DFT results

We ran HSE06+rVV10 on r²SCAN+rVV10 geometries on Au single atom on pristine 1T-phase PtSe2 monolayer, free-standing (remark: the same calculation in r2SCAN+rVV10 missed its lab check; may not be converged) and found that its energy at the top of the pass-through barrier, relative to the atom far from the sheet is 0.84 eV. We ran HSE06+rVV10 on r²SCAN+rVV10 geometries on one Re atom on free-standing monolayer 1H-WSe2 with O in place of one Se of the upper face (remark: the same calculation in r2SCAN+rVV10 missed its lab check) and found that its energy at the top of the pass-through barrier, relative to the atom far from the sheet is -1.22 eV and its transition-state energy of through-layer migration, adatom on the pristine layer as reference is -0.66 eV.